DFT results

Crystal; Symmetry; System; Functional; Remark; Result
ordered Hf0.5Zr0.5O2; Pc; H_i-Ti_Hf associate, polar orthorhombic phase, alternating Hf/Zr (001) layers, charge state +1; DFT-r2SCAN; such values missed their lab check; "initial-state O 1s binding-energy shift from the perfect crystal (one atom 1.2 Å from the defect's centre) 1.72 eV; initial-state O 1s binding-energy shift from the perfect crystal (one atom 1.7 Å from the defect's centre) 0.28 eV; initial-state O 1s binding-energy shift from the perfect crystal (one atom 1.9 Å from the defect's centre) 0.24 eV; initial-state O 1s binding-energy shift from the perfect crystal (one atom 2.7 Å from the defect's centre, the lower in value of 2 sorts there) 0.14 eV; initial-state O 1s binding-energy shift from the perfect crystal (one atom 2.7 Å from the defect's centre, the higher in value of 2 sorts there) 0.35 eV; initial-state O 1s binding-energy shift from the perfect crystal (one atom 2.8 Å from the defect's centre) 0.42 eV"
monoclinic HfO2; P21/c; S_O-In_Hf associate, net charge +1, at the O lattice position having 3 Hf atoms 2.04 to 2.14 Å away; DFT-r2SCAN; such values missed their lab check; "initial-state O 1s binding-energy shift from the perfect crystal (one atom 3.5 Å from the defect's centre, the lower in value of 2 sorts there) 0.11 eV; initial-state O 1s binding-energy shift from the perfect crystal (one atom 3.5 Å from the defect's centre, the higher in value of 2 sorts there) 0.26 eV; initial-state O 1s binding-energy shift from the perfect crystal (one atom 3.8 Å from the defect's centre) 0.20 eV; initial-state O 1s binding-energy shift from the perfect crystal (one atom 4.5 Å from the defect's centre) 0.40 eV; initial-state O 1s binding-energy shift from the perfect crystal (one atom 4.8 Å from the defect's centre) 0.47 eV; initial-state O 1s binding-energy shift from the perfect crystal (one atom 4.9 Å from the defect's centre) 0.43 eV"